Computed values

| crystal | functional | electron barrier from the lower sheet into the upper [eV] |
|---|---|---|
| bilayer with SrFI on top of CdI₂ | r²SCAN+rVV10 with HSE06 band edges | 1.76 |